Calculated properties

tetragonal ordered In₀.₇₅Ga₀.₂₅N (space group I4̄2m), point defect Hᵢ⁰, periodic cell with 32 atoms | r2SCAN | calculated width of the largest electronic gap close to E_F: 0.231 eV | calculated electronic gap between occupied and empty levels: 0.000 eV
6H-ZnS (space group P6₃mc) | CAM-B3LYP | calculated width of the largest electronic gap close to E_F: 6.040 eV | calculated electronic gap between occupied and empty levels: 6.040 eV [lab value: band gap 3.84 eV (6H)]
monoclinic AlIn₄P₄Sb (space group Cm), point defect V_In⁰ (site 2 of 4), periodic cell with 30 atoms | r2SCAN+D3(BJ) (remark: doubtful: the moment doesn't fit the electron count, so bands are partly filled on this k-mesh) | calculated width of the largest electronic gap close to E_F: 0.292 eV | calculated electronic gap between occupied and empty levels: 0.000 eV
monoclinic In₈Te₃Se₄S (space group Pm) | MS1 | calculated width of the largest electronic gap close to E_F: 0.687 eV | calculated electronic gap between occupied and empty levels: 0.687 eV
γ-InSe (space group R3m), point defect Al_In (site 2 of 2), 7.14% Al-doped | HLE17 | calculated width of the largest electronic gap close to E_F: 1.044 eV | calculated electronic gap between occupied and empty levels: 1.044 eV [lab value: undoped InSe (γ, R3m): band gap 1.25 eV (single crystal, 298 K, PL peak energy, exfoliated multilayer flake about 20 nm thick, photoluminescence)]
orthorhombic GeO₂ (space group Ima2), point defect V_O⁰ (site 2 of 3), periodic cell with 36 atoms | r2SCAN0 | calculated width of the largest electronic gap close to E_F: 5.805 eV | calculated electronic gap between occupied and empty levels: 5.805 eV [lab value: undoped GeO2 (rutile, P42/mnm): band gap 4.68 eV]
Ba2GaAsO (space group P-1), neutral As vacancy, 30-atom cell | vdW-DF2 (remark: doubtful: the moment doesn't fit the electron count, so bands are partly filled on this k-mesh) | calculated width of the largest electronic gap close to E_F: 0.208 eV | calculated electronic gap between occupied and empty levels: 0.000 eV
trigonal Sr₃Ga₃Ge₂TaO₁₄ (space group P321) | HSE06 | calculated width of the largest electronic gap close to E_F: 5.377 eV | calculated electronic gap between occupied and empty levels: 5.377 eV
rhombohedral Zn₅CdTe₆ (space group R3), point defect V_Te⁰ (site 3 of 4), periodic cell with 24 atoms | r2SCAN+SOC | calculated width of the largest electronic gap close to E_F: 1.541 eV | calculated electronic gap between occupied and empty levels: 1.541 eV
GaAl3As4 (space group P3m1), Sn substituting for Ga (site 2 of 2), 25% Sn | B3LYP | calculated width of the largest electronic gap close to E_F: 0.438 eV | calculated electronic gap between occupied and empty levels: 0.000 eV [lab value: undoped Ga0.25Al0.75As (alloy, F-43m): band gap 2.0 eV (300 K, indirect, Schottky barrier photoresponse)]
tetragonal Ge₅Si₇ (space group P4̄m2), point defect Sn_Si (site 1 of 4), 1/28 substitution | evGW@r2SCAN | calculated width of the largest electronic gap close to E_F: 0.821 eV | calculated electronic gap between occupied and empty levels: 0.821 eV
monoclinic SnGeSi₂O₈ (space group P2/m), point defect V_Ge⁰, periodic cell with 48 atoms | DD-r2SCANH | calculated width of the largest electronic gap close to E_F: 2.488 eV | calculated electronic gap between occupied and empty levels: 0.660 eV | total magnetization of the cell: 4 Bohr magnetons | maximum site-projected spin moment: 0.807 Bohr magnetons